Calculated properties

When polar orthorhombic (Pca21) Hf0.5Zr0.5O2 with Ca on 3.12% of the cation sites and compensating vacancies on 1.56% of the O sites ((001) film at -2% biaxial strain, one quasi-random Zr16Hf15CaO63 cell) is calculated with DFT (PBEsol) (remark: not checked against measurements), the theoretical E_gap (counting any defect levels) is 3.61 eV.
We ran scalar-relativistic MP2 on the isolated neutral Na–Na diatomic system (lowest electronic state found, head-on collision, by centre-of-mass energy) (remark: not checked against measurements) and found that its classical turning point at 1000 eV is 0.3276 angstrom and its classical turning point at 3000 eV is 0.1955 angstrom.
When the etch step HBr(g) → Br (on 2 Ru) + H (on 2 Ru) (HBr breaking its H-Br bond) on unpassivated RuAl(110) surface (1.00 nm² cell) is calculated with rev-vdW-DF2//r2SCAN+rVV10 (remark: not checked against measurements; a state may be no true minimum; its electronic state is in doubt; r2SCAN+rVV10's magnetism here may be an artefact), the energy change from the separated reactants to the product is -2.42 eV.
We ran harmonic transition-state theory on rev-vdW-DF2 on W(CH3)5(a) → W(CH3)4(a) + CH3(a) at the Si-terminated WSi2(112) surface, tetragonal polymorph (remark: this method missed its lab check on barriers; further bonds break past the saddle) and found that its log10 k_fwd (s⁻¹) at 200 °C is 12.3, its log10 k_fwd (s⁻¹) at 300 °C is 12.5, its log10 k_fwd (s⁻¹) at 400 °C is 12.6 and its log₁₀(k_−1/s⁻¹), reverse step, per site with θ = 1 for each reacting adsorbate, T = 300 °C is -7.6.
When gaseous GeCl2(NH2)⁺ (singlet, cation of: amidodichlorogermanium) is calculated with ωB97X-D3(BJ), the zero-point vibrational energy (ZPVE) is 0.806 eV, the lowest normal-mode frequency (harmonic) is 149 cm⁻¹ and the highest normal-mode frequency (harmonic) is 3684 cm⁻¹.
When the gas-phase reaction ZrCp2(NEt2)2 → ZrCp2(NEt2) + NEt2 is calculated with ωB97M-V//PBE0-D3(BJ) (remark: not checked against measurements), the bond dissociation energy at 298 K (as an enthalpy) is 277.6 kJ mol⁻¹, the reaction free energy at 298 K and 1 bar is 213 kJ mol⁻¹, the reaction free energy at 500 K and 1 bar is 169 kJ mol⁻¹ and the reaction free energy at 700 K and 1 bar is 125 kJ mol⁻¹.
We ran DFT-LDA on Pca2₁ ZrO2 with In on 12.5% and Ta on 12.5% of the cation sites (stress-free, one quasi-random Zr24In4Ta4O64 cell, single domain, axis 1 the long one and 3 along the polarization as counted from fluorite) (remark: not checked against measurements) and found that its d33 is -3.5 pm/V, its d31 is -3.2 pm/V, its d32 is -1.9 pm/V, its d15 is -2.9 pm/V, its d24 is 8.6 pm/V and its d33,f with in-plane substrate clamping, along c is -5.23 pm/V.
When W-site Ir in free-standing 2H-WS2 single layer is calculated with hybrid DFT (HSE06), the stable charge state at midgap Fermi level is 0.00 e, the upper end of the range of stable charges is 1 e and the lowest accessible stable charge state q is -1 e.
When one N2 molecule in glassy Al2SiO5 (at one cell's lowest site, centred 2.71 Å from the nearest atom of the undisturbed glass, closest contact N to Al 2.34 Å, at rest) is calculated with r2SCAN+rVV10 (remark: a learned potential made the glass), the harmonic vibrational frequency of the guest's highest mode with the glass atoms frozen is 2490 cm⁻¹, the 2nd highest harmonic normal-mode frequency of the gas species with the glass network fixed is 260 cm⁻¹, the 3rd highest harmonic normal-mode frequency of the gas species with the glass network fixed is 240 cm⁻¹, the 4th highest harmonic frequency from the guest-only partial Hessian is 150 cm⁻¹, the 5th highest harmonic frequency from the guest-only partial Hessian is 100 cm⁻¹ and the 6th highest harmonic frequency from the guest-only partial Hessian is 70 cm⁻¹.
When the reaction Si-CH3 + H2 → Si-H + CH4 of one molecule with one Si-CH3 bond in organosilicate glass (SiCOH) with one methyl group to each Si (modelled as Si22C22O33H66) (at one 1.84 Å bond picked as typical, with the attacked Si bonded to 3 O and 1 C, and the leaving C to 3 H and 1 Si at angles of 110°, 111° and 113° to the bond) is calculated with r2SCAN+rVV10 (remark: this method missed its lab check on reaction energies; the glass is a bond-switching model), the reaction Gibbs energy including by-product desorption to the gas phase at 25 °C and 1 bar of each gas is 0.08 eV, the reaction Gibbs energy including by-product desorption to the gas phase at 400 °C and 1 bar of each gas is 0.05 eV and the reaction Gibbs energy including by-product desorption to the gas phase at 900 °C and 1 bar of each gas is 0.06 eV.
We ran DFT (r2SCAN) on Ga5Rh3 (P-1) (r2SCAN structure, axes a < b < c) and found that its Fermi velocity averaged over the Fermi surface is 3.35 ×10⁵ m/s.
When the gas-phase dissociative electron attachment e⁻ + Hf(NMe2)3(OiPr) → Hf(NMe2)3 + OiPr⁻ is calculated with B2GP-PLYP-D3(BJ)//ωB97X-D3(BJ) (remark: not checked against measurements), the thermochemical onset at 0 K is 3.71 eV.